First-principles data

According to HISS, Ca3Pb6BiSb2 [C2/m] has a calculated band gap E$_g$ of 0.0 eV.